HSE06 on r2SCAN geometries gives GaAs (space group F-43m) doped with Hf to 1.4×10²¹ cm⁻³ (6.25% substitution of Ga) (periodically repeated neutral dopants, lattice constants fixed at the undoped r2SCAN values, no SOC) (remark: not checked against measurements) a mean energy of the fifth-lowest majority-spin Hf d level in the conduction band (above the valence band edge) of 4.47 eV, a bottom of the fifth-lowest majority-spin Hf d level in the conduction band (above the valence band edge) of 4.22 eV, a top of the fifth-lowest majority-spin Hf d level in the conduction band (above the valence band edge) of 4.71 eV, a filling of the fifth-lowest majority-spin Hf d level in the conduction band of 0.0 % and a share on Hf of the fifth-lowest majority-spin Hf d level in the conduction band of 34 %.